DFT results

Formula, Space group, Case, Method, Remark, Result
stibnite Sb2S3, Pnma, "W on Sb's site, on the 4c site with 5 S neighbours at a mean 2.70 Å", HSE06, a charge may not be stable, ZPL (e⁻ capture at q = +2) 0.93 eV
Zn4SeS3, P-43m, "K on Zn's site, an ordered alloy", DD-RSH-CAM, a lower state may be missing; a charge may not be stable; this method missed its lab check on levels, "ZPL (e⁻ capture at q = 0) 2.86 eV; reorganization energy for electron capture by the q = 0 defect 0.42 eV; ⟨ħω⟩ (e⁻ capture, initial q = 0) 24 meV; classical barrier for nonradiative electron capture in the 0 charge state 3.53 eV; free-to-bound emission peak (radiative electron capture, initial q = 0) 2.44 eV; PL FWHM (300 K, electron capture, initial charge 0) 0.36 eV"
In₃AlAs₄, #215, "substitutional rhodium on the indium site, an ordered alloy", DD-RSH-CAM, -, "zero-phonon transition energy for hole capture by the q = -1 defect 0.76 eV; reorganization energy for hole capture by the q = -1 defect 0.15 eV; average phonon energy ⟨ħω⟩ for hole trapping at a defect of charge -1 21 meV; lower bound on the electron–phonon coupling strength (Huang–Rhys S) for hole capture at defect charge -1 7.2; classical energy barrier for hole capture by multiphonon emission at charge -1 0.61 eV; free-to-bound emission peak (radiative hole capture, initial q = -1) 0.61 eV"
MgZn₇Se₈, #216, "interstitial tantalum atom, an ordered alloy", HSE06, a lower state may be missing; this method missed its lab check on levels, "ZPL (e⁻ capture at q = +3) 2.05 eV; reorganization energy for electron capture by the q = +3 defect 0.24 eV; ⟨ħω⟩ (e⁻ capture, initial q = +3) 26 meV; lower bound on the HR factor for electron capture at charge +3 9.2; classical barrier for nonradiative electron capture in the +3 charge state 3.43 eV; free-to-bound emission peak (radiative electron capture, initial q = +3) 1.81 eV"
InAl3P4, P-43m, "Sr on In's site, an ordered alloy", r2SCAN with HSE06 band edges + a polaron self-interaction correction, this method missed its lab check on levels, "ZPL (e⁻ capture at q = 0) 1.61 eV; reorganization energy for electron capture by the q = 0 defect 0.25 eV; ⟨ħω⟩ (e⁻ capture, initial q = 0) 33 meV; lower bound on the HR factor for electron capture at charge 0 7.5; classical barrier for nonradiative electron capture in the 0 charge state 1.83 eV; PL FWHM (300 K, electron capture, initial charge 0) 0.29 eV"
MgAl₂O₄ spinel, #227, substitutional cadmium on the aluminum site, HSE06, a lower state may be missing; not checked against measurements, "ZPL (e⁻ capture at q = 0) 5.60 eV; reorganization energy for electron capture by the q = 0 defect 0.93 eV; ⟨ħω⟩ (e⁻ capture, initial q = 0) 78 meV; lower bound on the HR factor for electron capture at charge 0 11.9; classical barrier for nonradiative electron capture in the 0 charge state 5.87 eV; free-to-bound emission peak (radiative electron capture, initial q = 0) 4.67 eV"
zircon (ZrSiO₄), -, substitutional boron on the silicon site, DD-RSH-CAM, this method missed its lab check on levels, "ZPL (e⁻ capture at q = 0) 5.54 eV; reorganization energy for electron capture by the q = 0 defect 1.67 eV; ⟨ħω⟩ (e⁻ capture, initial q = 0) 74 meV; lower bound on the HR factor for electron capture at charge 0 22.5; classical barrier for nonradiative electron capture in the 0 charge state 2.23 eV; free-to-bound emission peak (radiative electron capture, initial q = 0) 3.87 eV"
MgZn3Se4, P-43m, "Ir on Zn's site, an ordered alloy", r2SCAN with HSE06 band edges, -, "ZPL (e⁻ capture at q = +1) 1.72 eV; reorganization energy for electron capture by the q = +1 defect 0.36 eV; ⟨ħω⟩ (e⁻ capture, initial q = +1) 23 meV; lower bound on the HR factor for electron capture at charge +1 15.9; classical barrier for nonradiative electron capture in the +1 charge state 1.29 eV; PL FWHM (300 K, electron capture, initial charge +1) 0.33 eV"